| Crystal | System | Functional | Shortest F-Au distance from the solute [Å] | Bader charge of solute F [e] | Voronoi volume V_V of solute F [Å³] |
|---|---|---|---|---|---|
| F segregated at the Σ5 (210)[001] symmetric tilt grain boundary in fcc Au | lowest-energy site, one solute atom per 0.76 nm² | DFT (r2SCAN) | 2.35 | -0.69 | 18.6 |